## ThCu2Si2(112) slab in I4/mmm, #139
DFT (r2SCAN) results
work function: 4.32 eV

## Mg3Ni2Ga9(011) slab in Immm, #71, spin-paired calculation
r2SCAN+rVV10 results
work function: 3.98 eV

## YRu2RhB2(010) slab in Cmmm, #65
DFT (r2SCAN) results
work function: 3.41 eV

## TiNiSi-type MnCoSi(210) slab
DFT (r2SCAN) results
work function: 4.73 eV

## Zr3Cd in Pm-3m, (111) surface
r2SCAN+rVV10 results
work function: 4.15 eV

## Mg6AgIn3(113) slab in P2_1/m, #11
DFT (r2SCAN) results
work function: 3.86 eV

## RuNbO4(100) slab in I4_1md, #109
r2SCAN+rVV10 results
work function: 5.88 eV

## Sr2CuN2(110) slab in I4/mmm, #139
DFT (r2SCAN) results
work function: 2.94 eV